Computed values

monoclinic BiSbSeTe₂ (Pm) by SevenNet-l3i5+D3(BJ) (machine-learned potential) → Hill shear modulus 15.65 GPa, aggregate Young's modulus Y (VRH) 41.12 GPa, νH 0.313
rhombohedral Zn₂SnSiO₆ (R3) by rigid-ion Morse (force field) → Hill shear modulus 67.83 GPa, aggregate Young's modulus Y (VRH) 178.2 GPa, largest normal-mode wavenumber at the simulation cell's Brillouin-zone center 834.5 1/cm, mixing energy relative to ZnSnO₃ and ZnSiO₃ in the R3̄ structure 32.80 meV per atom, νH 0.313, longitudinal wave velocity of the polycrystalline aggregate 6.383 km s⁻¹
ZnSiO₃ ilmenite by SevenNet-0 (machine-learned potential) → Hill shear modulus 52.77 GPa, aggregate Young's modulus Y (VRH) 144.2 GPa, c11 388.4 GPa, c12 159.6 GPa, c13 81.53 GPa, c33 258.9 GPa
orthorhombic Ga₃Al₂AsSb₄ (Imm2) by PBEsol → Hill shear modulus 31.77 GPa, aggregate Young's modulus Y (VRH) 80.05 GPa
Al4PAsSb2 (Cm) by MACE-MPA-0 (machine-learned potential) → Hill shear modulus 28.86 GPa, aggregate Young's modulus Y (VRH) 75.32 GPa, νH 0.305, empirically predicted hardness HV 4.358 GPa, longitudinal wave velocity of the polycrystalline aggregate 5.257 km s⁻¹, shear sound speed (polycrystalline) 2.785 km s⁻¹
orthorhombic ScInN₂ (Pmmn) by PET-OMat-S (machine-learned potential) → Hill shear modulus 100.9 GPa, aggregate Young's modulus Y (VRH) 254.4 GPa, νH 0.261, longitudinal wave velocity of the polycrystalline aggregate 7.008 km s⁻¹, shear sound speed (polycrystalline) 3.986 km s⁻¹, Debye temperature ΘD from the average sound velocity 571.8 K
triclinic ZnCdSn₂As₂P₂ (P1) by PBEsol → Hill shear modulus 31.04 GPa, aggregate Young's modulus Y (VRH) 79.92 GPa, largest normal-mode wavenumber at the simulation cell's Brillouin-zone center 327.9 1/cm, mixing energy relative to ZnSnAsP and CdSnAsP in the Cc structure 5.555 meV per atom, νH 0.287, longitudinal wave velocity of the polycrystalline aggregate 4.468 km s⁻¹
cubic K₂TaBiO₆ (Fm3̄m) by WC → Hill shear modulus 97.42 GPa, aggregate Young's modulus Y (VRH) 234.1 GPa, largest normal-mode wavenumber at the simulation cell's Brillouin-zone center 805.0 1/cm, νH 0.201, longitudinal wave velocity of the polycrystalline aggregate 6.196 km s⁻¹, shear sound speed (polycrystalline) 3.789 km s⁻¹
Mn3FeCo4P4 (Pm) by SevenNet-l3i5 (machine-learned potential) → Hill shear modulus 64.13 GPa, aggregate Young's modulus Y (VRH) 167.3 GPa, largest normal-mode wavenumber at the simulation cell's Brillouin-zone center 426.2 1/cm, mixing energy relative to MnCoP and FeCoP in the Pnma structure 5.905 meV per atom, νH 0.304, longitudinal wave velocity of the polycrystalline aggregate 5.638 km s⁻¹
tetragonal AgPt (P4/mmm) by PBE → Hill shear modulus 41.09 GPa, aggregate Young's modulus Y (VRH) 113.3 GPa, νH 0.379, longitudinal wave velocity of the polycrystalline aggregate 3.730 km s⁻¹, shear sound speed (polycrystalline) 1.644 km s⁻¹, Debye temperature ΘD from the average sound velocity 216.8 K
La2GaAl2As (Imm2) by MACE-MPA-0 (machine-learned potential) → Hill shear modulus 40.71 GPa, aggregate Young's modulus Y (VRH) 102.0 GPa
monoclinic Pb₃S₂Se (C2/m) by PBEsol → Hill shear modulus 31.91 GPa, aggregate Young's modulus Y (VRH) 80.88 GPa, νH 0.267
Ni2Pt2GeSi3 (Pm) by SevenNet-0 (machine-learned potential) → Hill shear modulus 32.48 GPa, aggregate Young's modulus Y (VRH) 90.69 GPa, largest normal-mode wavenumber at the simulation cell's Brillouin-zone center 352.3 1/cm, mixing energy relative to Pt₄GeSi₃ and Ni₄GeSi₃ in the Pm structure -0.961 meV per atom
monoclinic Pt₄Ni₃ (Cm) by EAM (force field) → Hill shear modulus 56.13 GPa, aggregate Young's modulus Y (VRH) 155.1 GPa
Mg2PbO4 (Fd-3m) by SevenNet-l3i5 (machine-learned potential) → Hill shear modulus 45.21 GPa, aggregate Young's modulus Y (VRH) 119.0 GPa, c11 139.0 GPa, c12 92.25 GPa, c44 70.16 GPa, νH 0.316
MgZnO2 (P3m1) by SevenNet-0 (machine-learned potential) → Hill shear modulus 44.04 GPa, aggregate Young's modulus Y (VRH) 118.1 GPa, c11 187.6 GPa, c12 102.7 GPa, c13 88.52 GPa, c33 180.5 GPa
monoclinic Sb₄SeS₃I₄ (Pm) by SevenNet-0+D3(BJ) (machine-learned potential) → Hill shear modulus 8.61 GPa, aggregate Young's modulus Y (VRH) 22.74 GPa, largest normal-mode wavenumber at the simulation cell's Brillouin-zone center 280.3 1/cm, mixing energy relative to SbSeI and SbSI in the Pnma structure 2.017 meV per atom, νH 0.320
tetragonal K₅BaSrSb₃ (I4̄m2) by PET-MAD-S 1.6 (machine-learned potential) → Hill shear modulus 9.91 GPa, aggregate Young's modulus Y (VRH) 24.72 GPa, largest normal-mode wavenumber at the simulation cell's Brillouin-zone center 136.4 1/cm, mixing energy relative to K₅Sr₂Sb₃ and K₅Ba₂Sb₃ in the I4/mmm structure 6.178 meV per atom
monoclinic Pb₉Cd₃Se₄S₂Te₆ (C2/m) by PET-OMAD-S (machine-learned potential) → Hill shear modulus 19.56 GPa, aggregate Young's modulus Y (VRH) 51.57 GPa, largest normal-mode wavenumber at the simulation cell's Brillouin-zone center 170.2 1/cm, mixing energy relative to Pb₃CdSe₂Te₂ and Pb₃CdS₂Te₂ in the R3̄m structure 1.281 meV per atom, νH 0.319, longitudinal wave velocity of the polycrystalline aggregate 3.019 km s⁻¹
orthorhombic Ni₃RhCu₂Al₂ (Fmm2) by PET-OMat-S (machine-learned potential) → Hill shear modulus 59.34 GPa, aggregate Young's modulus Y (VRH) 159.0 GPa, largest normal-mode wavenumber at the simulation cell's Brillouin-zone center 408.2 1/cm, mixing energy relative to Ni₂CuAl and Rh₂CuAl in the Pmm2 structure 17.68 meV per atom, νH 0.340, longitudinal wave velocity of the polycrystalline aggregate 5.587 km s⁻¹
trigonal Al₂NP (P3m1) by MACE-MPA-0 (machine-learned potential) → Hill shear modulus 54.37 GPa, aggregate Young's modulus Y (VRH) 141.4 GPa, c11 175.1 GPa, c12 84.07 GPa, c13 74.48 GPa, c33 255.9 GPa
L10 NiPd (P4/mmm) by PET-OMat-S (machine-learned potential) → Hill shear modulus 65.74 GPa, aggregate Young's modulus Y (VRH) 175.3 GPa, c11 267.0 GPa, c12 106.7 GPa, c13 154.4 GPa, c33 211.2 GPa
tetragonal V₂MnCo (P4/mmm) by MACE-MPA-0 (machine-learned potential) → Hill shear modulus 63.71 GPa, aggregate Young's modulus Y (VRH) 172.6 GPa, c11 285.5 GPa, c12 169.3 GPa, c13 160.3 GPa, c33 240.4 GPa
high-temperature tetragonal NbPO₅ by PBE → Hill shear modulus 49.16 GPa, aggregate Young's modulus Y (VRH) 122.0 GPa, c11 276.2 GPa, c12 60.07 GPa, c13 40.70 GPa, c33 60.18 GPa
hexagonal LaY (P6̄m2) by SevenNet-0 (machine-learned potential) → Hill shear modulus 4.74 GPa, aggregate Young's modulus Y (VRH) 13.53 GPa, c11 37.13 GPa, c12 28.09 GPa, c13 28.27 GPa, c33 36.11 GPa
tetragonal Ag₃Al₄ (I4/mmm) by EAM (force field) → Hill shear modulus 28.73 GPa, aggregate Young's modulus Y (VRH) 77.95 GPa, c11 131.9 GPa, c12 59.52 GPa, c13 78.00 GPa, c33 120.2 GPa
rhombohedral InGaAl₂O₆ (R3) by SevenNet-0 (machine-learned potential) → Hill shear modulus 83.02 GPa, aggregate Young's modulus Y (VRH) 212.3 GPa, c11 336.6 GPa, c12 137.8 GPa, c13 67.38 GPa, c33 254.2 GPa
Zn8SeS3Te4 (I-4m2) by Stillinger-Weber (force field) → Hill shear modulus 33.41 GPa, aggregate Young's modulus Y (VRH) 88.71 GPa, largest normal-mode wavenumber at the simulation cell's Brillouin-zone center 419.2 1/cm, mixing energy relative to Zn₂SeTe and Zn₂STe in the P4̄m2 structure 1.546 meV per atom, νH 0.328, longitudinal wave velocity of the polycrystalline aggregate 5.051 km s⁻¹
InAlPSb (Pm) by PET-MAD-S 1.6 (machine-learned potential) → Hill shear modulus 28.12 GPa, aggregate Young's modulus Y (VRH) 72.51 GPa, largest normal-mode wavenumber at the simulation cell's Brillouin-zone center 368.7 1/cm, νH 0.289, empirically predicted hardness HV 4.246 GPa, longitudinal wave velocity of the polycrystalline aggregate 4.599 km s⁻¹
monoclinic Ta₂Nb₄N₃ (C2/m) by PET-MAD-S 1.6 (machine-learned potential) → Hill shear modulus 94.13 GPa, aggregate Young's modulus Y (VRH) 247.7 GPa, largest normal-mode wavenumber at the simulation cell's Brillouin-zone center 588.6 1/cm, mixing energy relative to Nb₂N and Ta₂N in the P3̄1m structure -10.07 meV per atom
triclinic Sc₆InGaAl₄N₁₂ (P1̄) by PET-OMat-S (machine-learned potential) → Hill shear modulus 122.0 GPa, aggregate Young's modulus Y (VRH) 305.2 GPa, largest normal-mode wavenumber at the simulation cell's Brillouin-zone center 685.4 1/cm, mixing energy relative to Sc₃InAl₂N₆ and Sc₃GaAl₂N₆ in the C2/m structure 3.601 meV per atom
triclinic SnSiGeO₆ (P1) by MACE-MPA-0 (machine-learned potential) → Hill shear modulus 21.52 GPa, aggregate Young's modulus Y (VRH) 52.04 GPa, largest normal-mode wavenumber at the simulation cell's Brillouin-zone center 939.1 1/cm, mixing energy relative to SnSi₂O₆ and SnGe₂O₆ in the C2 structure 3.150 meV per atom, νH 0.209, longitudinal wave velocity of the polycrystalline aggregate 3.918 km s⁻¹